First-principles data

## β-Ga2O3 in C2/m, C on O's site next to Sn on Ga's site, charge -1, on the O site with 4 Ga at 1.87 to 2.07 Å and the Ga site with 6 O at 1.94 to 2.07 Å
r2SCAN meta-GGA results
remark: such values missed their lab check, which had only other elements
initial-state Ga 2p binding-energy shift from the perfect crystal (one atom 2.3 Å from the defect's centre): -0.87 eV
initial-state Ga 2p binding-energy shift from the perfect crystal (one atom 2.4 Å from the defect's centre): -0.74 eV
initial-state Ga 2p binding-energy shift from the perfect crystal (one atom 2.5 Å from the defect's centre): -0.97 eV